Calculated properties

orthorhombic Rb2AgI3 (Pnma, #62) / r²SCAN and r²SCAN+rVV10 / ε(0): 5.6